Simulation summary

optB86b-vdW run on Hf3HSe2 in Imm2 finished: atomic volume = 17.4 Å³/atom
r2SCAN run on TiFeSb in P4/nmm finished: magnetization M = 0.40 Bohr magnetons per atom
an estimate of Ce³⁺'s light (r2SCAN+U ΔSCF and a learned potential's force constants) run on LiSr4B3N6 in Im-3m finished: estimated Ce³⁺ Stokes shift = 0.26 eV, estimated bandwidth of each component of the Ce³⁺ emission doublet at 300 K = 214 meV
r2SCAN run on Ir3GaAs2 in Pnma finished: magnetization M = 0.00 Bohr magnetons per atom
r2SCAN run on Co5Ni3Pt7 in Cmmm finished: atomic volume = 13.1 Å³/atom
r2SCAN run on Rb2VSe3 in C2/m, (010) surface finished: surface energy γ = 0.18 J/m²
r2SCAN run on Ti6GaC5Sb in P2_1/m finished: atomic volume = 12.2 Å³/atom
r2SCAN run on Mg2PBr in Pna21 finished: calculated band gap Eg = 2.53 eV
r2SCAN run on PdAlO4 in I41md, (310) surface finished: surface energy γ = 1.34 J/m²
r2SCAN run on NaNbS2 in P6_3/mmc finished: bulk modulus = 83 GPa
r2SCAN run on Ti2Cu2P3(01-18) slab in R-3m finished: surface energy γ = 0.80 J/m²
r2SCAN+rVV10 run on Sn in I4/mmm finished: heat of formation = 0.12 eV atom⁻¹ [measured: Sn (grey, Fd-3m): formation enthalpy -2.1 kJ/mol (relative to white Sn)]
HSE06 run on BaInAsTe in P2_1/c finished: calculated lowest direct bandgap = 1.08 eV, bandgap calculated with spin–orbit coupling (SOC) = 0.85 eV
r2SCAN run on BaMgSb in P4/nmm finished: ρ = 4.76 g/cm3, decomposition energy ΔEd (compound minus competing phases) = 155 meV atom⁻¹, atomisation energy per atom = 2.92 eV atom⁻¹, total density of states (TDOS) at EF = 0.25 per eV per atom
band alignment (HSE06, as a correction to r2SCAN+rVV10) run on AuAlF8(001) slab in P-1, against: GaN finished: ΔEc relative to GaN (HSE06) = -4.58 eV, HSE06 hole injection barrier from GaN = 4.92 eV, barrier height min(Φe, Φh) from GaN at the HSE06 level = -4.58 eV
r2SCAN run on PdBe in Pnma finished: magnetization M = 0.00 Bohr magnetons per atom
r2SCAN+rVV10 run on Li3InSiSe5 in Pna21, (010) surface, against: water (remark: from the mean of two faces 0.3 eV apart) finished: ionization potential (semilocal DFT) = 6.43 eV, electron affinity at the semilocal level = 3.90 eV
r2SCAN run on Na2Mg5HfTa4Ru4 in P4mm finished: bulk modulus = 64 GPa
r2SCAN+rVV10 run on SnIr2TeS2 in P2_1 finished: magnetization M = 0.00 Bohr magnetons per atom
PBEsol run on Ca3WO6 in R-3 finished: modulus of rigidity (G) = 51 GPa, Young's modulus (Y) = 134 GPa
r2SCAN run on LaZr2N4 in Fd-3m, (100) surface finished: surface energy γ = 0.98 J/m²
r2SCAN+rVV10 run on PtTh2N2 in P-3m1 finished: atomic volume = 19.4 Å³/atom
r2SCAN run on ScTiNiSi2(31-1) slab in C2/m, no spin finished: electron work function = 4.10 eV
r2SCAN run on BeP2 in C2/c finished: ρ = 2.48 g/cm3, decomposition energy ΔEd (compound minus competing phases) = -213 meV atom⁻¹, atomisation energy per atom = 3.93 eV atom⁻¹ [measured: BeP2 (phase not stated): density 2.49 g/cm³]